Computed values

- Pd1 Ru1 Sc2 (P4/mmm): r²SCAN cell volume per atom 17.0 Å³/atom
- C4 Nb3 Ta5 (Cm): optB86b-vdW average DOS within approximately ±0.4 eV of the Fermi level 0.359 states/eV per atom
- chalcopyrite MgSiP2 (I-42d), Hf_Mg center, substituted fraction x = 1/10: PET-OMat-S (machine-learned potential) substitutional energy 1.29 eV
- Ba1 Ga1 Pd2 (R-3m): PBEsol incompressibility 60 GPa
- Co1 Ni1 Pd1 Pt3 Si6 (Pm): HISS (remark: doubtful) energy of mixing ΔE_mix (reference states: Pt3PdNi2Si6 and Pt3PdCo2Si6, both in space group Pmm2) -27.21 meV atom⁻¹
- B1 Ru1 Ta1 (Pmma): HISS (remark: doubtful: the cell's symmetry or starting geometry may have kept it from a lower structure) average DOS within approximately ±0.4 eV of the Fermi level 0.331 states/eV per atom
- Sc3MnNi2 (P4/mmm): PBEsol average DOS within approximately ±0.2 eV of the Fermi level 0.898 states/eV per atom, electron spin polarization in an energy window around EF -40.53 %, polycrystalline shear modulus in the Voigt-Reuss-Hill approximation 49.29 GPa, Young's modulus E in the Hill approximation 127.7 GPa, C11 171.0 GPa, C12 75.11 GPa
- Ca4GeTe5 (I4): r²SCANh median optical transition energy 4.712 eV
- Mg2Rh2Zn (P4/mbm): PBEsol (remark: doubtful) average DOS within approximately ±0.2 eV of the Fermi level 0.644 states/eV per atom
- Ca2Au4AgGa3 (P-4m2), Al substituting for Ga (8-fold site), 16.7% Al: r²SCAN average DOS within approximately ±0.4 eV of the Fermi level 0.401 states/eV per atom
- tetragonal Na3SbS4 (P-421c): DD-r²SCANH theoretical maximum gap around the Fermi energy 4.096 eV, theoretical electronic gap between occupied and empty levels 4.096 eV
- Cu4 Ni1 Zr1 (F-43m), neutral Ni_Cu center, calculated in a cell of 24 atoms: v2-sregTM average DOS within approximately ±0.4 eV of the Fermi level 0.519 states/eV per atom
- Au1 Ba2 Cu1 O4 (P4/mmm): BLYP average DOS within approximately ±0.4 eV of the Fermi level 0.734 states/eV per atom, maximum atom-resolved spin moment 0.000 μ_B
- B1 Cu2 Pd6 (Fm-3m), Ag_Pd center, substituted fraction x = 1/24: r²SCAN unit cell dimension a 7.929 angstrom, mean separation between the doped site and its nearest neighbour (NN) 2.195 angstrom, lattice volume change on a per-atom basis 0.452 %
- Ge3 La2 Zn6 (P-62m), Al_Zn center (7-fold site), substituted fraction x = 1/18: HSE06 average DOS within approximately ±0.4 eV of the Fermi level 0.164 states/eV per atom
- Cs2 H2 Pd1 (I4/mmm): HSE06 unit cell dimension a 4.540 angstrom, lattice parameter c 13.48 angstrom, mass per unit volume 4.473 g/cm^3, mean nearest-neighbour (NN) spacing 2.293 angstrom, average bond length from Cs to its 5 closest atoms 3.208 angstrom